orthorhombic ScTi₂N₂ (Immm) by linear response in r2SCAN => electron-phonon coupling λ 0.53
orthorhombic Ru₃AlSi₂ (Pmma) by linear response in r2SCAN => electron-phonon coupling λ 0.12
Zr3Ru (P4/mmm) by linear response in r2SCAN => electron-phonon coupling λ 0.59
orthorhombic Sc₃Ni₃Al (Cmcm) by linear response in r2SCAN => electron-phonon coupling λ 0.30
rock-salt lanthanum monosulfide by linear response in r2SCAN => electron-phonon coupling λ 0.41
orthorhombic Tm₄BS₃ (Cmmm) by linear response in r2SCAN => electron-phonon coupling λ 0.24
orthorhombic Ti₂GaGe₃ (Amm2) by linear response in r2SCAN => electron-phonon coupling λ 0.22
La4Ge2Cl3 (P-3m1) by linear response in r2SCAN => electron-phonon coupling λ 0.30
rhombohedral La₂Cu₁₅Al₂ (R3̄m) by linear response in PBEsol => electron-phonon coupling λ 0.49
monoclinic TiV₅C₆ (C2/m) by linear response in r2SCAN => electron-phonon coupling λ 0.86
BaAg4Ge2 (R-3m), spin-orbit: if heavy by linear response in r2SCAN => electron-phonon coupling λ 1.18
tetragonal Nb₂Si (I4/mcm) by linear response in r2SCAN => electron-phonon coupling λ 0.40
trigonal Ge₂Se₃ (P3̄m1) by linear response in PBEsol => electron-phonon coupling λ 0.73
monoclinic Sc₅S₇ (C2/m) by linear response in r2SCAN => electron-phonon coupling λ 0.24
orthorhombic Y₃C (Immm) by linear response in r2SCAN => electron-phonon coupling λ 0.67
LaNiSi2 (Cmcm) by linear response in r2SCAN => electron-phonon coupling λ 0.41